| crystal | space group | system | theory | remark | result |
|---|---|---|---|---|---|
| wurtzite GaN | P63mc | Cd on Ga's site next to a vacancy of Ga, net spin 1 μB at charge +1 and 0 μB at charge 0 | DFT-r2SCAN | the same atoms are lower as another defect | total mass-weighted distortion ΔQ (+1/0) 1.62 amu^½ Å; largest atomic displacement between the +1 and 0 charge states 0.11 angstrom |
| bixbyite In2O3(111), clean surface | - | band of the In-O stretch of O bonded to Hf and three In (mixed with the In-O stretch of O bonded to Hf and two In; symmetric Hf-Cl stretch of Cl bonded to Hf; one mode per cell) at the reacting site after the step HfCl4 → HfCl3* + Cl*, supercell cross-section 1.8 nm² | r²SCAN+rVV10 | the product may have lower forms | mean length of the bonds involved in the stretch 2.246 angstrom; axial component of the bond's Cartesian interatomic force constant 3.2 eV/Å² |
| Hf(CH3O)(MeCp)2(NH3) adsorbed on Hf/N-terminated HfN(100) | - | - | rev-vdW-DF2 | - | shortest Hf–N bond length between adsorbate and surface 2.26 angstrom; shortest adsorbate-surface Hf-Hf bond length 3.23 angstrom; shortest C–Hf bond length between adsorbate and surface 2.60 angstrom; shortest O–Hf bond length between adsorbate and surface 2.16 angstrom; shortest N–Hf bond length between adsorbate and surface 2.65 angstrom; length of the longest Hf-C bond within the adsorbed species 2.73 angstrom |
| amorphous-phase Ta2O5 | - | one Kr atom | r²SCAN+rVV10 | not checked against measurements; a learned potential made the glass | energy of solution at the energetically preferred site (w.r.t. the free gas, negative means bound, median of 5 model cells) 0.46 eV; median solution energy over 5 cells with zero-point correction (most favourable site in each, relative to the free gas, negative if bound) 0.49 eV |
| amorphous In-Zn oxide (In:Zn = 1:2) | - | Zn atom (bonded to 4 O; 3.03 Å from the defect) at interstitial H (charge -1; as a hydroxyl; nearest metals Zn at 2.4 Å, In at 2.5 Å, Zn at 2.6 Å, In at 2.7 Å and Zn at 2.7 Å) | DFT-r2SCAN | such values missed their lab check; a learned potential made the glass; it may ionize in a larger cell; metals trap two of the electrons, and in HSE06 such forms are almost never as stable as charge +1 | nuclear quadrupole coupling constant C_Q of ⁶⁷Zn -7.7 MHz; EFG asymmetry parameter η 0.41 |
| wurtzite AlN | P63mc | Pd on Al's site, charge 0, spin 3/2, about C3v symmetry, nucleus: N with 3 Al at 1.86 to 1.88 Å and 1 Pd at 2.08 Å, 2.08 Å from the atom with the most spin, mean of 4 alike | DFT-HSE06 | - | ¹⁴N A-tensor eigenvalue of smallest magnitude 3.91 MHz; ¹⁴N A-tensor eigenvalue of intermediate magnitude 4.43 MHz; principal ¹⁴N hyperfine coupling constant of largest magnitude 16.4 MHz; core contribution to A_iso(¹⁴N) -5.28 MHz |
| Al5W | P6_322 | rearranged defect originating from C_W | DFT-r2SCAN | a host atom left its site as it relaxed | point-defect relaxation volume from a 216-site supercell calculation 7.3 Å3; separation between the defect atom and its nearest Al neighbour 1.94 angstrom; C distance from the center of its starting site 1.68 angstrom |
| RhCl(PF3) + CH3OH → RhH(CH3O)Cl(PF3) (gas phase, oxidative addition) | - | - | ωB97M-V//ωB97X-D3(BJ) | this method missed its lab check on activation energies | ΔH‡(298 K) relative to separated reactants on the triplet surface 128.7 kJ/mol |
| one added water molecule (whole or as two hydroxyls) in amorphous Ga-Zn oxide (Ga:Zn = 1:1) | - | at a site beside a void where it rests at charge 0 as two hydroxyls, with O bonded to Zn at 2.01 Å, Zn at 2.04 Å, Zn at 2.07 Å, and O bonded to Zn at 1.95 Å, Zn at 1.97 Å, Zn at 2.15 Å, Fermi level at the conduction band minimum, against water vapour | HSE06 (relaxed in HSE06) | a learned potential made the glass; not checked against measurements, and a related check on crystals missed; without dispersion; one site in one model; includes a lasting rearrangement of the glass | energy of formation for charge state 0 -1.39 eV |
| rhombohedral YOF | R-3m | Ca on Y's site | DFT-HSE06 | the carriers may be the host's own; a charge may not be stable; the host's gap may be too narrow; not checked against measurements | trap level E_t − E_v (2+/1+) 0.96 eV; trap depth E_c − E_t (2+/1+) 5.68 eV |
| clean monoclinic ZrO2(-111) slab | - | F atom (bonded to S; one of 5 alike) of intact adsorbed SF6, adsorbed at an areal density of 0.75/nm² | r²SCAN+rVV10 | - | bonded F–S distance 1.56 angstrom; height above the topmost non-hydrogen atom of the adsorbate-free surface 3.6 angstrom |
| the reaction CH3CH2I* → CH2CH2I* + H* on Ru(0001) precovered with 4.9 I per nm² | - | 1.02 nm² cell | r²SCAN+rVV10//rev-vdW-DF2 | the same calculation in rev-vdW-DF2 missed its lab check on clean surfaces' barriers | activation energy from the adsorbed reactant 1.08 eV; E_TS − E(gas-phase reactant) 0.20 eV |
| a-SiO_x with x = 1.75 (simulation cell: Si40O70) | - | reaction Si-Si + HBr → Si-Br + H-Si of one molecule with one Si-Si bond, at one 2.37 Å bond picked for a low transition state, with the attacked Si bonded to 3 O and 1 Si, and the leaving Si to 3 O and 1 Si at angles of 107°, 110° and 112° to the bond, with the molecule beside it, before it reacts | r²SCAN+rVV10 | the glass is a bond-switching model | r(Si_attacked···Si_leaving) 2.37 angstrom; distance of the molecule's bromine atom from the attacked silicon atom 3.57 angstrom; Br–H distance (Br from the molecule, H the transferred atom) 1.45 angstrom; separation between the departing silicon and the hydrogen being transferred 5.12 angstrom |
| bare tetragonal SrTiO3(001), SrO-ended | - | ordered monolayer of the thiol C6H6S (R-SH → RS* + H*, R = phenyl, H* on a surface anion), areal density 3.3 nm⁻², 1-molecule supercell | optB88-vdW on rev-vdW-DF2 geometries | not checked against measurements | average reaction energy per adsorbate (uncoated surface and gas as reference, negative = favourable) -1.89 eV |
| hydroxylated h-La2O3(0001) with 10.0 OH nm⁻² | - | Cl atom (bonded to La of the surface; accepting 3 H bonds from O) of reacted Cl2 (split into 2 × Cl (on La)), adsorbed at an areal density of 0.83/nm² | r²SCAN ΔSCF on r²SCAN+rVV10 geometries | not checked against measurements; one of several forms of this termination; the surface is metastable, as it has a lower form; other products may be lower | initial-state contribution to the Cl 2p3/2 core-level shift relative to Cl bonded to Cl in gas-phase Cl2 -5.01 eV |
| Ge | - | substitutional N impurity next to a substitutional Ga impurity (N_Ge–Ga_Ge), at the measured lattice, charge 0, atom: Ga with 1 N at 2.18 Å and 3 Ge at 2.48 to 2.49 Å, part of the defect | PBEsol ΔSCF on r²SCAN geometries | such values missed their lab check, which had only other elements; one k-point can split like atoms by about 0.3 eV; less sure, as charge may have moved towards the hole | Ga 2p core-level binding energy shift relative to substitutional Ga on the Ge site in charge state -1 0.70 eV |